DFT results

ωB97X-D3(BJ) gives gaseous HfCp(NH2)3 (name: triamido(cyclopentadienyl)hafnium) a largest N–Hf–N bond angle of 113 deg.

ωB97X-D3(BJ) predicts that gaseous HfCl(NH2)3⁺ (doublet, cation of: triamidochlorohafnium) has a largest N–Hf–N bond angle of 112 deg.